(111) surface of silicon with one H atop every top-layer Si atom, etch step (*Si)3SiF + HF(g) + HF(g) → (*Si)2SiF2 + *SiH + HF(g) (HF breaking the Si-Si back bond, with a second HF as the proton's relay), simulation cell with a 1.15 nm² cross-section parallel to the surface
functional: transition-state theory on rev-vdW-DF2//r²SCAN+rVV10
remark: r2SCAN+rVV10 missed its lab check on barriers
log10 of the rate constant (s⁻¹) from the adsorbed state at 25 °C: -15.9
log10 of the rate constant (s⁻¹) from the adsorbed state at 250 °C: -3.7
log10 of the rate constant (s⁻¹) from the adsorbed state at 600 °C: 2.7

a-Al2O3 functionalized with OH at 7.2 groups/nm², O atom (bonded to H and C; accepting an H bond from O, donating an H bond to O) of intact adsorbed acetylacetone (enol), adsorbate coverage of 0.90 per nm²
functional: PBEsol ΔSCF on r²SCAN+rVV10 geometries
remark: one small patch, and a learned potential made the glass; the surface is metastable, as it has a lower form
O 1s core-electron binding energy (CEBE) from the adsorbate-free substrate's vacuum level on a scale anchored to one measured line: 539.21 eV
binding energy offset of the oxygen 1s photoemission peak from the substrate's own peak: 3.17 eV

isolated neutral He–Cu diatomic system, zero of energy at infinitely separated atoms, lowest electronic state obtained
functional: scalar-relativistic CCSD(T)
remark: not checked against measurements
interaction energy at a separation of 0.25 Å: 773.8 eV
interaction energy at a separation of 0.3 Å: 497.5 eV
interaction energy at a separation of 0.35 Å: 333.0 eV
interaction energy at a separation of 0.4 Å: 231.4 eV
interaction energy at a separation of 0.45 Å: 166.2 eV
interaction energy at a separation of 0.5 Å: 122.6 eV

Ga-Zn-O in the amorphous phase (Ga:Zn at. ratio 1:2), Ga atom (bonded to 4 O; 3.45 Å from the defect) at interstitial H (charge -1; as H on metal; nearest metals Ga at 1.5 Å, Zn at 2.2 Å, Zn at 2.3 Å, Zn at 2.9 Å and Zn at 3.4 Å)
functional: HSE06 on r²SCAN geometries
remark: such values missed their lab check; a learned potential made the glass; usually not the lowest form at this charge
quadrupole interaction constant C_Q of the ⁷¹Ga nucleus: 24.6 MHz